1. Sb3AsS6 (Pmc21): r2SCAN and r2SCAN+rVV10 refractive index na (E ∥ a) 3.850, refractive index nb (E ∥ b) 3.439, refractive index for light polarized along the c axis 2.797
2. Sn2Mg2As3P (C2, #5): r2SCAN and r2SCAN+rVV10 refractive index nb (E ∥ b) 2.996, n for E ∥ (θ = 23° from z, φ = 180° from x) 3.000, n for E ∥ (θ = 67° from z, φ = 0° from x) 3.114
3. ZnMg2Te3 (Cc, #9): r2SCAN and r2SCAN+rVV10 n for E ∥ (θ = 69° from z, φ = 0° from x) 2.395, refractive index nb (E ∥ b) 2.395, n for E ∥ (θ = 21° from z, φ = 180° from x) 2.409
4. AlNb3As6O24 (R3, #146): r2SCAN meta-GGA refractive index for light polarized perpendicular to the c axis 1.849, refractive index for light polarized along the c axis 1.823
5. Zn2CdTe3 (Cc, #9): r2SCAN meta-GGA n for E ∥ (θ = 29° from z, φ = 180° from x) 2.777, refractive index nb (E ∥ b) 2.790, n for E ∥ (θ = 61° from z, φ = 0° from x) 2.790
6. Ag2SrF8 (I422, #97): r2SCAN meta-GGA refractive index for light polarized perpendicular to the c axis 1.573, refractive index for light polarized along the c axis 1.638
7. BeHgTe2 (Cm, #8): r2SCAN meta-GGA n for E ∥ (θ = 80° from z, φ = 0° from x) 3.013, refractive index nb (E ∥ b) 3.068, refractive index for light polarized along the c axis 3.181
8. P2Te2O9 (Cc, #9): r2SCAN meta-GGA n for E ∥ (θ = 16° from z, φ = 0° from x) 1.860, refractive index nb (E ∥ b) 1.901, n for E ∥ (θ = 74° from z, φ = 180° from x) 1.966
9. ZnBeSi2N4 (I-4): r2SCAN meta-GGA refractive index for light polarized perpendicular to the c axis 2.147, refractive index for light polarized along the c axis 2.145
10. InAsSe3 (Cmc21, #36): r2SCAN meta-GGA refractive index na (E ∥ a) 3.878, refractive index nb (E ∥ b) 2.993, refractive index for light polarized along the c axis 3.450
11. SiSeS (Ima2, #46): r2SCAN meta-GGA refractive index na (E ∥ a) 2.301, refractive index nb (E ∥ b) 1.972, refractive index for light polarized along the c axis 1.912
12. Ag2GaAlO4 (I-4): r2SCAN meta-GGA refractive index for light polarized perpendicular to the c axis 2.066, refractive index for light polarized along the c axis 2.026
13. In2Te3 (I41md): r2SCAN meta-GGA refractive index for light polarized perpendicular to the c axis 2.603, refractive index for light polarized along the c axis 2.493
14. AlLiAs2O7 (C2, #5): r2SCAN meta-GGA refractive index nb (E ∥ b) 1.746, n for E ∥ (θ = 23° from z, φ = 0° from x) 1.747, n for E ∥ (θ = 67° from z, φ = 180° from x) 1.768
15. Ti2Mg2SrO7 (Imm2, #44): r2SCAN meta-GGA refractive index na (E ∥ a) 2.228, refractive index nb (E ∥ b) 2.087, refractive index for light polarized along the c axis 2.096
16. tungsten oxytetrafluoride (I4, #79): r2SCAN meta-GGA refractive index for light polarized perpendicular to the c axis 1.567, refractive index for light polarized along the c axis 1.763